Computed values

* Si0.5Ge0.5(100), with OH on each dimer's Si and H on its Ge, on alternate sides of the row, etch step (*Ge)(*GeH)(*Si)Si(OH) + HBr(g) → (*GeH)(*Si)SiBr(OH) + *GeH (HBr breaking the Si-Ge back bond), at the Si that starts bonded to O at 1.66, Si at 2.36, Ge at 2.39 and Ge at 2.47 Å, whose 2.39 Å bond breaks, 1.22 nm² cell: HSE06-D3(BJ)//r²SCAN+rVV10 (remark: not checked against measurements; one random arrangement of the alloy) adsorption energy E_ads before reaction (negative = exothermic) -0.52 eV, reaction energy from separated reactants to product at the most favorable site found -0.41 eV